Simulation summary

## Na2CuTiO4 (P-1)
derived from displacements and Berry phases for the dielectric response (r²SCAN) results
wavenumber of the lowest infrared-active vibration: 140 cm⁻¹

## CoTiTa2O8 (Cmmm, No. 65)
derived from displacements and Berry phases for the dielectric response (r²SCAN+U) results
wavenumber of the lowest infrared-active vibration: 66 cm⁻¹

## Na6Cu3Ti2GeO12 (Pc)
derived from displacements and Berry phases for the dielectric response (r²SCAN+U) results
wavenumber of the lowest infrared-active vibration: 101 cm⁻¹

## BaCo(SO4)2 (C2/m, No. 12)
derived from displacements and Berry phases for the dielectric response (r²SCAN+U) results
wavenumber of the lowest infrared-active vibration: 53 cm⁻¹

## MgV4O9 (P4/n, No. 85)
derived from displacements and Berry phases for the dielectric response (r²SCAN+U) results
wavenumber of the lowest infrared-active vibration: 166 cm⁻¹

## copper titanate (C2/m, No. 12)
derived from displacements and Berry phases for the dielectric response (r²SCAN+U) results
wavenumber of the lowest infrared-active vibration: 148 cm⁻¹

## Mn2TiO6 (C2/m)
derived from displacements and Berry phases for the dielectric response (r²SCAN) results
wavenumber of the lowest infrared-active vibration: 122 cm⁻¹

## Na10Cu5Ti4GeO20 (C2/m)
derived from displacements and Berry phases for the dielectric response (r²SCAN+U) results
wavenumber of the lowest infrared-active vibration: 125 cm⁻¹

## CaOs2O6 (P-31m, No. 162)
derived from displacements and Berry phases for the dielectric response (r²SCAN) results
wavenumber of the lowest infrared-active vibration: 175 cm⁻¹

## Cr4Ti5GeO18 (P-1, No. 2)
derived from displacements and Berry phases for the dielectric response (r²SCAN+U) results
wavenumber of the lowest infrared-active vibration: 128 cm⁻¹

## Cu(BF4)F (P21/c)
derived from displacements and Berry phases for the dielectric response (r²SCAN+U+rVV10) results
wavenumber of the lowest infrared-active vibration: 83 cm⁻¹

## YMnNbO6 (Cm)
derived from displacements and Berry phases for the dielectric response (r²SCAN) results
wavenumber of the lowest infrared-active vibration: 141 cm⁻¹

## FeTi4Ge2TaO16 (C2/m)
derived from displacements and Berry phases for the dielectric response (r²SCAN+U) results
wavenumber of the lowest infrared-active vibration: 96 cm⁻¹

## Cu2MnTi2O8 (C2/m)
derived from displacements and Berry phases for the dielectric response (r²SCAN+U) results
wavenumber of the lowest infrared-active vibration: 153 cm⁻¹

## trirutile cobalt tantalate
derived from displacements and Berry phases for the dielectric response (r²SCAN+U) results
wavenumber of the lowest infrared-active vibration: 191 cm⁻¹

## Na14Cu7Ti5Sn2O28 (P-1)
derived from displacements and Berry phases for the dielectric response (r²SCAN+U) results
wavenumber of the lowest infrared-active vibration: 124 cm⁻¹